DFT results

With r2SCAN+rVV10, we obtain for rhombohedral LaThAs<sub>2</sub> (R-3m) a formation energy of -1.75 eV/atom. With DFT-r2SCAN, we obtain for CaO2 (C2/c) a formation energy of -2.16 eV/atom. When CaO2 (I4/mmm) is measured, the formation enthalpy is -652.7 kJ/mol (298 K).